Computed values

rhombohedral SrAg2ZrSn2 in R3m was studied in TPSS (remark: doubtful: it includes the strain energy of another functional's geometry), where its formation enthalpy equals -0.3 eV per atom. hexagonal ZrSiO4 in P-6m2 was studied in r2SCAN, where its formation enthalpy equals -3.2 eV per atom. Experiment gives ZrSiO4 (zircon, I41/amd) a formation enthalpy of -2035.5 kJ/mol (298 K, drop solution calorimetry). tetragonal ordered Sn0.5Ge0.25Si0.25O2 in I-4 was studied in LDA (remark: doubtful: it includes the strain energy of another functional's geometry), where its formation enthalpy equals -2.1 eV per atom. Within SCAN, hexagonal ordered Si0.5Ge0.5 in P6_3/mmc (remark: doubtful: it includes the strain energy of another functional's geometry) is found to have a formation enthalpy of 0.5 eV per atom. In3Ga2As2Sb3 in Cm was studied in SevenNet-l3i5 (machine-learned potential), where its formation enthalpy equals -0.2 eV per atom. Within PBEsol, rhombohedral Cd2OSe in R-3m is found to have a formation enthalpy of -0.6 eV per atom. Within LDA, tetragonal FeMn7C2 in P4/mmm (remark: doubtful) is found to have a formation enthalpy of 0.0 eV per atom. hexagonal CaAl2 in P6/mmm (relaxed from P-3m1) was studied in PBE, where its formation enthalpy equals -0.3 eV per atom. Measurements on CaAl2 (Fd-3m) find a formation enthalpy of -100 kJ/mol. LuAlO3 in I4/mcm was studied in SevenNet-0 (machine-learned potential), where its formation enthalpy equals -3.3 eV per atom. Within LDA, tetragonal TiTa in P4/mmm is found to have a formation enthalpy of 0.1 eV per atom. wurtzite HgTe in P6_3mc was studied in PET-MAD-S 1.6 (machine-learned potential), where its formation enthalpy equals -0.2 eV per atom. Experimentally, HgTe (F-43m) has a formation enthalpy of -33.89 kJ/mol. Within PET-OMAD-S (machine-learned potential), trigonal WSnS4 in P-3m1 (remark: doubtful: it includes the strain energy of another functional's geometry) is found to have a formation enthalpy of -0.4 eV per atom. tetragonal HfZr2O6 in I4/mmm was studied in revPBE (remark: doubtful: it includes the strain energy of another functional's geometry), where its formation enthalpy equals -3.2 eV per atom. orthorhombic ordered Hf0.5Zr0.5MoN2 in Pmm2 was studied in r2SCAN, where its formation enthalpy equals -1.2 eV per atom. Within LAK, orthorhombic ordered Ni2Ge0.75Si0.25 in Pmm2 (remark: doubtful: it includes the strain energy of another functional's geometry) is found to have a formation enthalpy of -0.2 eV per atom. Within LDA, trigonal GaB3N2P2 in P3m1 is found to have a formation enthalpy of 0.0 eV per atom. orthorhombic Fe2CoAg in Pmmm was studied in PET-OMat-S (machine-learned potential), where its formation enthalpy equals 0.2 eV per atom. trigonal Ag3Bi2AsSe6 in P-3m1 was studied in r2SCAN, where its formation enthalpy equals -0.2 eV per atom. Within PBE+D3(BJ), orthorhombic WMo2VS8 in Pmm2 is found to have a formation enthalpy of -1.0 eV per atom. Within revPBE, willemite-II Si3N4 is found to have a formation enthalpy of -0.9 eV per atom. In the lab, Si3N4 (β, P63) shows a formation enthalpy of -852 kJ/mol, or -1.261 eV/atom. YReRu2Si2 in Cmmm was studied in SCAN (remark: doubtful: it includes the strain energy of another functional's geometry), where its formation enthalpy equals -0.6 eV per atom. Within PBEsol, trigonal ordered GaP0.5As0.5 in P3m1 (17% unlike-species pairs, P3m1 ordering) is found to have a formation enthalpy of -0.4 eV per atom. trigonal ordered MoS1.5Te0.5 in P3m1 was studied in PET-OMat-S (machine-learned potential) (remark: doubtful: it includes the strain energy of another functional's geometry), where its formation enthalpy equals -0.7 eV per atom. orthorhombic Hf2VTiO8 in C222 was studied in r2SCAN (remark: doubtful: it includes the strain energy of another functional's geometry), where its formation enthalpy equals -3.3 eV per atom.